First-principles data

reaction CH₃C(CH₂)NC* + O* → CH₃C(CH)NC* + OH* on the Ni(111) surface
functional: optB88-vdW//rev-vdW-DF2
remark: not checked against measurements
Δ_rE for separately adsorbed species: 0.15 eV

Ni–F bond cleavage NiF* → Ni* + F* on the Ni/Si-terminated (111) face of NiSi
functional: rev-vdW-DF2
remark: this method puts whole depositions too far uphill; a bond is so stretched that an adsorbate may be little more than its pieces
Δ_rE for separately adsorbed species: -1.00 eV

bare Ru(0001), reaction Ru(tmm)(CO)3 → C7H5O3Ru* + H* (by C-H scission; Ru(tmm)(CO)3 = tricarbonyl(trimethylenemethane)ruthenium) at a full inhibitor layer of ethanethiol (bound by EtSH → C2H5S* + ½ H2; 6.3 per nm²), less one molecule per cell,, 1.57 nm² cell
functional: optB88-vdW//r2SCAN+rVV10
remark: not checked against measurements; the inhibitors move aside, over an unknown barrier
E(adsorbed products) − E(separated reactants): 0.62 eV

reaction Ti(N(CH3)2)(Cp)* → Ti(Cp)* + N(CH3)2* on Si-terminated C49-TiSi2(021) (axes a < c < b)
functional: rev-vdW-DF2
remark: this method puts whole depositions too far uphill
Δ_rE for separately adsorbed species: -0.87 eV

CH₂NH₂* → CH₂NH* + H* on Si-terminated TiSi(210) (b < c < a)
functional: r2SCAN+rVV10//rev-vdW-DF2
remark: not checked against measurements
Δ_rE for separately adsorbed species: 0.06 eV

reaction Rh(CH2CHCHCH2)(Cp)* → Rh(CH2CHCHCH)(Cp)* + H* on Rh(111)
functional: r2SCAN+rVV10//rev-vdW-DF2
remark: this method puts whole depositions too far uphill; the slab's lower magnetic state isn't used
Δ_rE for separately adsorbed species: -0.72 eV

the reaction CH3CO* + O* → CH2CO* + OH* on Ir(111)
functional: RPBE//rev-vdW-DF2
remark: not checked against measurements
Δ_rE for separately adsorbed species: 0.69 eV

cyclo[CH(O)CH₂CH₂CHCHCH₂CH₂CH]* + O* → cyclo[C(O)CH₂CH₂CHCHCH₂CH₂CH]* + OH* on Cu(111)
functional: optB88-vdW//rev-vdW-DF2
remark: not checked against measurements
Δ_rE for separately adsorbed species: -0.83 eV

MoO₂Cl_ads → MoOCl_ads + O_ads on silicon-terminated Mo₃Si(110)
functional: RPBE//rev-vdW-DF2
remark: this method puts whole depositions too far uphill
Δ_rE for separately adsorbed species: 0.18 eV

reaction MoO(OH)I₂* + H* → MoOI₂* + H₂O* on the Mo(110) surface
functional: optB88-vdW//rev-vdW-DF2
remark: this method puts whole depositions too far uphill
Δ_rE for separately adsorbed species: 1.22 eV

the reaction BHN(CH3)2* → BN(CH3)2* + H* on W(110)
functional: RPBE//rev-vdW-DF2
remark: not checked against measurements
Δ_rE for separately adsorbed species: -0.12 eV

amorphous HfO₂ film surface with an areal OH density of 6.7/nm², reaction O-H* + HfCp2Me2 → O-Hf(C5H5)2Me* + CH4 (HfCp2Me2 = bis(cyclopentadienyl)dimethylhafnium) at a full inhibitor layer of acetic acid (bound by AcOH + OH* → C2H3O2* + H2O; 6.7 per nm²), less one molecule per cell,, surface cell area 1.19 nm²
functional: HSE06-D3(BJ)//r2SCAN+rVV10
remark: not checked against measurements; a surface atom is drawn up, over an unknown barrier; one patch of a glass that a learned potential made
E(adsorbed products) − E(separated reactants): -1.49 eV
ΔE_r for non-interacting reactants going to non-interacting products: -1.26 eV

a-AlN, reaction Al-N + NH3 → Al-NH2 + H-N of one molecule with one Al-N bond, a single bond of length 1.86 Å selected for low TS energy, target Al bound to 4 N, departing N bound to 4 Al at 86°, 107° and 162° from the bond
functional: r2SCAN on r2SCAN+rVV10 geometries
remark: the same calculation in r2SCAN+rVV10 missed its lab check on reaction energies; a learned potential made the glass; other bonds change too; the search is unsure in glasses with a metal; the attacked bond doesn't fully break
reaction energy relative to the gas-phase molecule and the pristine glass (negative = exothermic): 0.03 eV

otherwise Cl-saturated Si(001)(2×1) containing rebonded SB steps, reaction H* + H* → H2(g) (recombinative desorption) at two neighbouring rebonded atoms at a step's foot (Si-H and Si-H), 4.73 nm² supercell
functional: r2SCAN+rVV10
remark: not checked against measurements
ΔE_rxn (separated products): 2.35 eV
reaction energy ΔE before by-product desorption, products adsorbed: 2.30 eV
product desorption energy: 0.05 eV

fragmentation of adsorbed CH₃NH into CH₃ and NH adspecies on Si-terminated t-MoSi₂(112)
functional: rev-vdW-DF2
remark: not checked against measurements
Δ_rE for separately adsorbed species: -0.83 eV

otherwise clean Si(001)-2×1, with one Ge atom just under the site, reaction H* + H* → H2(g) (recombinative desorption) at the two atoms of one dimer (Si-H and Si-H), 2.36 nm² cell
functional: rev-vdW-DF2//r2SCAN+rVV10
remark: not checked against measurements
ΔE_rxn (separated products): 1.80 eV
reaction energy ΔE before by-product desorption, products adsorbed: 1.73 eV
product desorption energy: 0.06 eV

amorphous TiO2, reaction Ti-O + NH3 → Ti-NH2 + H-O of one molecule with one Ti-O bond, at one 2.02 Å bond picked as typical, with the attacked Ti bonded to 6 O, and the leaving O to 3 Ti at angles of 109° and 129° to the bond
functional: r2SCAN on r2SCAN+rVV10 geometries
remark: the same calculation in r2SCAN+rVV10 missed its lab check on reaction energies; a learned potential made the glass; other bonds change too; the search is unsure in glasses with a metal; the attacked bond doesn't fully break
reaction energy relative to the gas-phase molecule and the pristine glass (negative = exothermic): 1.77 eV

amorphous SiO₂ film surface with an areal OH density of 4.1/nm², reaction O-H* + MoOF4 → O-MoF4(OH)*, surface cell area 1.45 nm²
functional: rev-vdW-DF2//r2SCAN+rVV10
remark: not checked against measurements; one patch of a glass that a learned potential made; the slab has a lower form
E(adsorbed products) − E(separated reactants): -0.26 eV

loss of a C atom from CCC* to the Si-terminated NiSi₂(111) surface, leaving C2* + C*
functional: r2SCAN+rVV10//rev-vdW-DF2
remark: not checked against measurements
Δ_rE for separately adsorbed species: 1.18 eV

Cu₂O(100) with 5.6 bridging OH/nm² (model of native copper oxide), reaction O-H* + Ru(dmpd)2 → O-Ru(dmpd)* + Hdmpd (Ru(dmpd)2 = bis(2,4-dimethylpentadienyl)ruthenium), surface cell area 1.43 nm²
functional: HSE06-D3(BJ)//r2SCAN+rVV10
remark: not checked against measurements
E(adsorbed products) − E(separated reactants): -0.23 eV
ΔE_r for non-interacting reactants going to non-interacting products: 0.62 eV
by-product desorption energy: 0.85 eV

amorphous MoO₃, OH coverage 4.1 nm⁻² (native MoOx model), reaction Ru(dmbd)(CO)3 → Ru(dmbd)(CO)2* + CO (Ru(dmbd)(CO)3 = tricarbonyl(2,3-dimethylbutadiene)ruthenium), surface cell area 1.46 nm²
functional: HSE06-D3(BJ)//r2SCAN+rVV10
remark: not checked against measurements; one patch of a glass that a learned potential made
E(adsorbed products) − E(separated reactants): 0.11 eV
ΔE_r for non-interacting reactants going to non-interacting products: 0.17 eV
by-product desorption energy: 0.06 eV

reaction Ir(Me-amd)(CO)2* → Ir(CH3NC(CH2)NCH3)(CO)2* + H* on Si-terminated IrSi(011) (axes b < a < c), Me-amd: N,N'-dimethylacetamidinate
functional: optB88-vdW//rev-vdW-DF2
remark: this method puts whole depositions too far uphill
Δ_rE for separately adsorbed species: 0.20 eV

porous OSG (SiCOH) with CH3/Si = 2/3 (Si₂₇C₁₈O₄₅H₅₄ cell), reaction Si-O + H2O → Si-OH + H-O of one molecule with one Si-O bond, lowest of all such bonds tested
functional: r2SCAN+rVV10
remark: this method missed its lab check on reaction energies; the glass is a bond-switching model
reaction energy relative to the gas-phase molecule and the pristine glass (negative = exothermic): -0.37 eV

surface dissociation step CCHCHC(ad) → 2 CHC(ad) on IrAl(110), Al/Ir termination
functional: r2SCAN+rVV10//rev-vdW-DF2
remark: not checked against measurements
Δ_rE for separately adsorbed species: 0.38 eV

the reaction SiCl3* → SiCl2* + Cl* on Ni-terminated δ-Ni2Si(100) (axes b < a < c)
functional: RPBE//rev-vdW-DF2
remark: not checked against measurements
Δ_rE for separately adsorbed species: -0.03 eV

bare TiN(100), reaction Ru(EtCp)(dmpd) → Ru(EtCp)* + dmpd* (Ru(EtCp)(dmpd) = (2,4-dimethylpentadienyl)(ethylcyclopentadienyl)ruthenium) at a full inhibitor layer of bis(dimethylamino)dimethylsilane (bound by SiMe2(NMe2)2 → SiC4H12N* + C2H6N*; 1.1 per nm²), less one molecule per cell,, 1.78 nm² cell
functional: r2SCAN+rVV10
remark: not checked against measurements
E(adsorbed products) − E(separated reactants): -1.30 eV

amorphous Si₃N₄ with surface densities of 4.3 NH₂ and 4.3 NH per nm², reaction N-H* + Ru(dmpd)2 → N-Ru(dmpd)* + Hdmpd (Ru(dmpd)2 = bis(2,4-dimethylpentadienyl)ruthenium), surface cell area 1.16 nm²
functional: rev-vdW-DF2//r2SCAN+rVV10
remark: not checked against measurements; its edge-sharing tetrahedra may be unusually reactive; one patch of a glass that a learned potential made; the slab has a lower form
E(adsorbed products) − E(separated reactants): -0.08 eV
ΔE_r for non-interacting reactants going to non-interacting products: 1.27 eV
reaction energy between isolated reactants and isolated products, surface annealed: 1.15 eV
by-product desorption energy: 1.35 eV

fragmentation of adsorbed SiH₃SiH₂SiH₂ into SiH₂SiH₂ and SiH₃ adspecies on Si-terminated t-WSi₂(112)
functional: optB88-vdW//rev-vdW-DF2
remark: not checked against measurements
Δ_rE for separately adsorbed species: -0.90 eV

the reaction NH2* → NH* + H* on Hf/N-terminated HfN(100)
functional: r2SCAN+rVV10//rev-vdW-DF2
remark: not checked against measurements; the program warned about an electronic state
Δ_rE for separately adsorbed species: 0.42 eV

scission of SiFI₃* into SiI₃* and F* on the (011) face of PtSi terminated by Si (axes b < a < c)
functional: rev-vdW-DF2
remark: not checked against measurements; a pose with a barely broken bond is lower
Δ_rE for separately adsorbed species: -1.49 eV

otherwise H-passivated 4H-SiC(0001) surface with bilayer-high steps, reaction SiH2Cl* + H* → SiH2* + HCl(g) (elimination from an adsorbed fragment; the group's Cl leaves with the other site's H, and its Si atom bonds to that site) at two neighbouring atoms of a step's edge (C-SiH2Cl and C-H), 2.62 nm² supercell
functional: RPBE//r2SCAN+rVV10
remark: not checked against measurements; the reference surface relaxed to a lower form
ΔE_rxn (separated products): 2.61 eV
reaction energy ΔE before by-product desorption, products adsorbed: 2.69 eV
product desorption energy: -0.08 eV

hydroxylated monoclinic ZrO₂(-111) facet bearing 4.5 bridging OH groups per square nanometer, reaction O-H* + Hf(NO3)4 → O-Hf(NO3)3* + HNO3, surface cell area 1.33 nm²
functional: rev-vdW-DF2//r2SCAN+rVV10
remark: not checked against measurements
E(adsorbed products) − E(separated reactants): -1.59 eV
ΔE_r for non-interacting reactants going to non-interacting products: -0.75 eV
reaction energy between isolated reactants and isolated products, surface annealed: -1.22 eV
by-product desorption energy: 0.83 eV